Computed values

Mg at the Σ11 (332)[1-10] symmetric tilt grain boundary in fcc Al (substituting for Al 1.3 Å from the boundary plane, one solute atom per 1.12 nm²) was studied in DFT (r2SCAN) (remark: this method missed its lab check), where its segregation energy from a substitutional site in bulk Al (negative if bound) equals -0.09 eV.